| Crystal | Case | Functional | Remark | Shortest edge of the pseudocubic cell [Å] | Middle edge of the pseudocubic cell [Å] | Longest edge of the pseudocubic cell [Å] |
|---|---|---|---|---|---|---|
| monoclinic (P21/c) HfO2 with La on 3.12% of the cation sites and Ta on 3.12% of the cation sites | stress-free, one quasi-random Hf30LaTaO64 cell | r²SCAN | not checked against measurements | 5.132 | 5.197 | 5.305 |
| antipolar orthorhombic (Pbca) HfO2 with uncompensated vacancies on 3.12% of the O sites | clamped to the polar phase's (001) plane at 0% biaxial strain, in its own lowest orientation, Hf32O62 cell | r2SCAN+rVV10 | not checked against measurements | 4.990 | 5.015 | 5.230 |
| La-doped m-Hf0.5Zr0.5O2 (P21/c), 6.25 cat% La, with 1.56% compensating O vacancies | epitaxial constraint: polar phase (001), biaxial strain +1%, orientation of lowest energy for this phase, 1 SQS, Hf15Zr15La2O63 | r2SCAN+rVV10 | not checked against measurements | 5.117 | 5.238 | 5.334 |
| o-HfO2 (Pca2₁, polar) | polar-phase (011) in-plane lattice, ε∥ = -1%, this phase in its lowest-energy epitaxial orientation | DFT-LDA | not checked against measurements | 4.979 | 4.991 | 5.131 |
| tetragonal (P42/nmc) Hf0.5Zr0.5O2 doped with 3.12 at.% Te (cation basis) | σ = 0, single SQS configuration, Zr16Hf15TeO64 | r2SCAN+rVV10 | not checked against measurements | 5.077 | 5.078 | 5.202 |
| antipolar Pbca-ZrO2 with 25% of the host cations replaced by tin | σ = 0, single SQS configuration, Zr24Sn8O64 | DFT-LDA | not checked against measurements | 4.985 | 5.032 | 5.198 |
| Ti-doped orthorhombic Pbcn HfO2 with 12.5% of cation sites doped | σ = 0, single SQS configuration, Hf28Ti4O64 | r2SCAN+rVV10 | not checked against measurements | 4.861 | 5.161 | 5.679 |
| ZrO2:Ti (6.25 cat%) in the monoclinic P21/c phase | epitaxial constraint: polar phase (001), biaxial strain -2%, orientation of lowest energy for this phase, 1 SQS, Zr30Ti2O64 | GGA-PBEsol | not checked against measurements | 4.929 | 5.144 | 5.352 |
| tetragonal (P42/nmc) HfO2 with Be on 9.38% of the cation sites and compensating vacancies on 4.69% of the O sites | stress-free, one quasi-random Hf29Be3O61 cell | GGA-PBEsol | not checked against measurements; the tetragonal cell is distorted, and is tetragonal only on average | 5.043 | 5.058 | 5.162 |
| polar orthorhombic (Pca21) ZrO2 with Si on 6.25% of the cation sites | clamped to the polar phase's (111) plane at 0% biaxial strain, in its own lowest orientation, one quasi-random Zr30Si2O64 cell | DFT-LDA | not checked against measurements | 5.004 | 5.004 | 5.225 |
| antipolar Pbca ZrO2 co-doped with 12.5% Gd and 6.25% Ti on the cation sublattice and charge-compensated by 3.12% vacancies on the O sublattice | σ = 0, single SQS configuration, Zr26Gd4Ti2O62 | DFT-LDA | not checked against measurements | 5.030 | 5.080 | 5.215 |
| Gd,Nb:HfO2, orthorhombic Pbcn, 6.25% Gd + 6.25% Nb on cation sites | σ = 0, single SQS configuration, Hf28Gd2Nb2O64 | r2SCAN+rVV10 | not checked against measurements | 4.936 | 5.204 | 5.704 |
| Al-doped antipolar orthorhombic Pbca HfO2 with 6.25% Al on the cation sites and 1.56% charge-compensating O vacancies on the O sites | epitaxial constraint: polar phase (111), biaxial strain -3%, orientation of lowest energy for this phase, 1 SQS, Hf30Al2O63 | r²SCAN | not checked against measurements | 4.938 | 4.992 | 5.153 |
| monoclinic (P21/c) HfO2 with Al on 12.5% of the cation sites and compensating vacancies on 3.12% of the O sites | clamped to the polar phase's (001) plane at +2% biaxial strain, in its own lowest orientation, one quasi-random Hf28Al4O62 cell | r2SCAN+rVV10 | not checked against measurements | 5.040 | 5.073 | 5.353 |
| Ga-substituted polar orthorhombic Hf0.5Zr0.5O2 with Ga on 6.25% of cation sites and 1.56% of the O sites vacant to compensate it | epitaxial constraint: polar phase (111), biaxial strain +3%, orientation of lowest energy for this phase, 1 SQS, Hf15Zr15Ga2O63 | r²SCAN | not checked against measurements; the best-oriented polar phase is strongly distorted | 5.103 | 5.147 | 5.267 |
| tetragonal (P42/nmc) HfO2 with Ca on 3.12% of the cation sites and compensating vacancies on 1.56% of the O sites | clamped to the polar phase's (111) plane at -2% biaxial strain, in its own lowest orientation, one quasi-random Hf31CaO63 cell | r²SCAN | not checked against measurements; the tetragonal cell is distorted, and is tetragonal only on average | 5.113 | 5.116 | 5.266 |
| monoclinic (P21/c) Hf0.5Zr0.5O2 with La on 3.12% of the cation sites, Al on 3.12% of the cation sites and compensating vacancies on 1.56% of the O sites | stress-free, one quasi-random Hf15Zr15LaAlO63 cell | GGA-PBEsol | not checked against measurements | 5.117 | 5.180 | 5.298 |
| monoclinic (P21/c) ZrO2 with Al on 6.25% of the cation sites, Ce on 3.12% of the cation sites and compensating vacancies on 1.56% of the O sites | stress-free, one quasi-random Zr29Al2CeO63 cell | r2SCAN+rVV10 | not checked against measurements | 5.130 | 5.200 | 5.284 |
| P21/c Hf0.5Zr0.5O2 co-doped with 3.12% Al on the cation sublattice and 1.56% F on the anion sublattice | σ = 0, single SQS configuration, Zr16Hf15AlO63F | r²SCAN | not checked against measurements | 5.129 | 5.183 | 5.324 |
| Hf0.5Zr0.5O2:Ti (25 cat%) in the monoclinic P21/c phase | σ = 0, single SQS configuration, Hf12Zr12Ti8O64 | GGA-PBEsol | not checked against measurements | 5.034 | 5.120 | 5.239 |
| Al+Ta co-substituted Hf0.5Zr0.5O2 with the tetragonal P42/nmc structure (cation-site fractions: 6.25% Al, 6.25% Ta) | σ = 0, single SQS configuration, Hf14Zr14Al2Ta2O64 | r2SCAN+rVV10 | not checked against measurements; the tetragonal cell is distorted, and is tetragonal only on average | 5.042 | 5.060 | 5.229 |
| (Gd,Ti):Hf0.5Zr0.5O2, tetragonal P42/nmc, 12.5% Gd plus 6.25% Ti cation-site substitution with compensating vacancies on 3.12% of O sites | σ = 0, single SQS configuration, Hf13Zr13Gd4Ti2O62 | r2SCAN+rVV10 | not checked against measurements; the tetragonal cell is distorted, and is tetragonal only on average | 5.103 | 5.124 | 5.187 |
| monoclinic (P21/c) Hf0.5Zr0.5O2 with Gd on 12.5% of the cation sites and Ta on 12.5% of the cation sites | stress-free, one quasi-random Hf12Zr12Gd4Ta4O64 cell | r²SCAN | not checked against measurements | 5.155 | 5.239 | 5.327 |
| monoclinic (P21/c) HfO2 with Y on 6.25% of the cation sites and compensating vacancies on 1.56% of the O sites | clamped to the polar phase's (001) plane at +1% biaxial strain, in its own lowest orientation, one quasi-random Hf30Y2O63 cell | GGA-PBEsol | not checked against measurements | 5.083 | 5.239 | 5.293 |